Calculated properties

CBrN (I4mm, no. 107) was studied in DSH, where its calculated smallest direct gap equals 9.016 eV.

Within HSE06, Ga5AlB2N8 (P3m1, no. 156) is found to have a calculated smallest direct gap of 3.980 eV and a hole mass (harmonic mean over directions) of 0.656 m_e.

Within r2SCAN+D3(BJ), carbon disulphide (R-3m, no. 166) is found to have a calculated smallest direct gap of 3.310 eV.

Within HSE06, RaSb2O6 (P-31m, no. 162) is found to have a calculated smallest direct gap of 4.714 eV.

AlS (I4/mmm) was studied in TM, where its calculated smallest direct gap equals 1.375 eV.

Within r2SCAN0, HfPd2O6 (P-31m, no. 162) is found to have a calculated smallest direct gap of 3.957 eV.

C6H14Fe2N4O4Te2 (P-1, no. 2) was studied in HISS, where its calculated smallest direct gap equals 2.420 eV and its hole mass (harmonic mean over directions) equals 1.741 m_e.

Al4BPAs4 (Imm2, no. 44) (on the lattice of Ga4BPAs4) was studied in HSE06, where its calculated smallest direct gap equals 1.370 eV.

Cs4BiSbO5 (Cm, no. 8) was studied in PBEsol, where its calculated smallest direct gap equals 2.779 eV.

Within r2SCAN+D3(BJ), C6H6BIO2 (P-1, no. 2) (at 1.5 GPa) is found to have a calculated smallest direct gap of 3.332 eV.

AlSiO3 (P-31m, no. 162) was studied in QSGW, where its calculated smallest direct gap equals 9.529 eV.

LiSe (P6_3/mmc, no. 194) was studied in HSE06, where its calculated smallest direct gap equals 1.185 eV.